cubic BAs (F-43m), Cl on As's site, neutral, 2 unpaired electrons by HSE06 (partly with r2SCAN force constants) + T-matrix and Boltzmann transport (remark: the same calculation in r2SCAN missed its lab check; leaves out scattering by the defect's spin or reorientation; from a small supercell, whose images affect the defect strongly) -> κ_L at room temperature with 1 × 10¹⁷ defects/cm³ 1590 W m-1 K-1, lattice component of the thermal conductivity at room temperature with 1 × 10¹⁸ defects per cm³ 1310 W m-1 K-1, lattice thermal conductivity κ_l (300 K, 1e19 defects/cm³) 537 W m-1 K-1, κ_L at room temperature with 1 × 10²⁰ defects/cm³ 138 W m-1 K-1, lattice thermal conductivity κ_L (300 K, 1e21 defects/cm³) 45.0 W m-1 K-1
boron nitride (#216), B-site Cu, charge -2, no free-carrier scattering, 1e20 defects/cm³ by r2SCAN + T-matrix and Boltzmann transport (remark: this method missed its lab check on dopants that give free carriers) -> κ_L (300 K, defect mass perturbation only) 366 W m-1 K-1
α-Al2O3 (R-3c), Re on Al's site, charge +1, 3 unpaired electrons, no free-carrier scattering, 1e20 defects/cm³, averaged over directions by PBEsol (partly with r2SCAN force constants) + T-matrix and Boltzmann transport (remark: the same calculation in r2SCAN missed its lab check on dopants that give free carriers; leaves out scattering by the defect's spin or reorientation; may not be converged in the phonon mesh) -> κ_L (300 K, defect mass perturbation only) 25.9 W m-1 K-1
MgO, P in an interstitial position (P_{i}), +3 charge state, 1 × 10²⁰ defects per cm³, excluding phonon scattering by free carriers by PBEsol (partly with r2SCAN force constants) + T-matrix and Boltzmann transport (remark: the same calculation in r2SCAN missed its lab check on dopants that give free carriers; the defect's scattering is probably a little low) -> κ_L (300 K, boundary MFP 20 nm) 12.8 W m-1 K-1, κ_L (300 K, boundary MFP 100 nm) 17.8 W m-1 K-1, κ_L (300 K, boundary MFP 1000 nm) 23.0 W m-1 K-1
rutile SnO2 (P42/mnm), Zn on Sn's site, charge -2, no free-carrier scattering, averaged over directions by PBEsol (partly with r2SCAN force constants) + T-matrix and Boltzmann transport (remark: the same calculation in r2SCAN missed its lab check on dopants that give free carriers; the defect's scattering is probably a little low; the change in the bonds probably reaches beyond the atoms calculated) -> κ_L at room temperature with 1 × 10¹⁷ defects/cm³ 38.4 W m-1 K-1, lattice component of the thermal conductivity at room temperature with 1 × 10¹⁸ defects per cm³ 38.3 W m-1 K-1, lattice thermal conductivity κ_l (300 K, 1e19 defects/cm³) 37.6 W m-1 K-1, κ_L at room temperature with 1 × 10²⁰ defects/cm³ 32.2 W m-1 K-1, lattice thermal conductivity κ_L (300 K, 1e21 defects/cm³) 17.3 W m-1 K-1
monoclinic HfO2, Sn incorporated on the Hf sublattice (SnHf), neutral, 1e20 defects/cm³, axes a < b < c by PBEsol (partly with r2SCAN force constants) + T-matrix and Boltzmann transport (remark: the same calculation in r2SCAN missed its lab check; the host's anharmonic force constants fit less well than usual) -> κ_L along a at room temperature 12.4 W m-1 K-1, κ_ph (∥ b, T = 300 K) 14.3 W m-1 K-1, lattice contribution to the thermal conductivity normal to both the a and b axes at room temperature 10.8 W m-1 K-1
3C-carborundum (#216), C-site Mn, charge +2, 3 unpaired electrons, Mn relaxed off the site, like an interstitial beside a vacancy, no free-carrier scattering, 1e20 defects/cm³ by HSE06 (partly with r2SCAN force constants) + T-matrix and Boltzmann transport (remark: the same calculation in r2SCAN missed its lab check on dopants that give free carriers; the defect's scattering is probably a little low; leaves out scattering by the defect's spin or reorientation; may not be converged in the phonon mesh; from a small supercell, whose images affect the defect strongly) -> κ_L (300 K, boundary MFP 20 nm) 26.0 W m-1 K-1, κ_L (300 K, boundary MFP 100 nm) 48.7 W m-1 K-1, κ_L (300 K, boundary MFP 1000 nm) 74.6 W m-1 K-1
GaP, Ge incorporated on the Ga sublattice (GeGa), +1 charge state, 1 × 10²⁰ defects per cm³, excluding phonon scattering by free carriers by r2SCAN + T-matrix and Boltzmann transport (remark: this method missed its lab check on dopants that give free carriers; the defect's scattering is probably a little low) -> lattice thermal conductivity at room temperature with defect scattering from force-constant changes only 95.1 W m-1 K-1
GaSb, H incorporated on the Sb sublattice (HSb), q = -2, H displaced from the lattice site on relaxation, similar to a vacancy–interstitial complex, without phonon–carrier scattering by PBEsol (partly with r2SCAN force constants) + T-matrix and Boltzmann transport (remark: the same calculation in r2SCAN missed its lab check on dopants that give free carriers; the defect's scattering is probably a little low; rough, as it's largely extrapolated to long waves; from a small supercell, whose images affect the defect strongly; the host's gap nearly or wholly closes in this functional; rough, as an atom is too loosely held to be harmonic) -> lattice thermal conductivity κ_L (300 K, 1e21 defects/cm³) 1.71 W m-1 K-1
bixbyite In2O3 (Ia-3), As incorporated on the O sublattice (AsO), off-centre As configuration with q = +1, phonon–electron scattering omitted by PBEsol (partly with r2SCAN force constants) + T-matrix and Boltzmann transport (remark: the same calculation in r2SCAN missed its lab check on dopants that give free carriers; the defect's scattering is probably a little low) -> κ_L at room temperature with 1 × 10¹⁷ defects/cm³ 12.8 W m-1 K-1, lattice component of the thermal conductivity at room temperature with 1 × 10¹⁸ defects per cm³ 12.7 W m-1 K-1, lattice thermal conductivity κ_l (300 K, 1e19 defects/cm³) 12.1 W m-1 K-1, κ_L at room temperature with 1 × 10²⁰ defects/cm³ 9.07 W m-1 K-1
β-Ga2O3 (C2/m), Be on Ga's site, tetrahedral Ga site, charge -1, no free-carrier scattering, averaged over directions by r2SCAN + T-matrix and Boltzmann transport (remark: this method missed its lab check on dopants that give free carriers; the defect's scattering is probably a little low; the change in the bonds probably reaches beyond the atoms calculated) -> κ_L at room temperature with 1 × 10¹⁷ defects/cm³ 18.7 W m-1 K-1, lattice component of the thermal conductivity at room temperature with 1 × 10¹⁸ defects per cm³ 18.7 W m-1 K-1, lattice thermal conductivity κ_l (300 K, 1e19 defects/cm³) 18.5 W m-1 K-1, κ_L at room temperature with 1 × 10²⁰ defects/cm³ 17.2 W m-1 K-1, lattice thermal conductivity κ_L (300 K, 1e21 defects/cm³) 12.1 W m-1 K-1
ZnInGaO4 (R3m), Au incorporated on the In sublattice (AuIn), ordered structure, charge state +2, phonon-carrier scattering neglected, directionally averaged by HSE06 (partly with r2SCAN force constants) + T-matrix and Boltzmann transport (remark: the same calculation in r2SCAN missed its lab check on dopants that give free carriers; the defect's scattering is probably a little low; the change in the bonds probably reaches beyond the atoms calculated; the real, disordered material conducts heat much less well) -> κ_L at room temperature with 1 × 10¹⁷ defects/cm³ 25.4 W m-1 K-1, lattice component of the thermal conductivity at room temperature with 1 × 10¹⁸ defects per cm³ 25.3 W m-1 K-1, lattice thermal conductivity κ_l (300 K, 1e19 defects/cm³) 24.8 W m-1 K-1, κ_L at room temperature with 1 × 10²⁰ defects/cm³ 21.2 W m-1 K-1, lattice thermal conductivity κ_L (300 K, 1e21 defects/cm³) 12.5 W m-1 K-1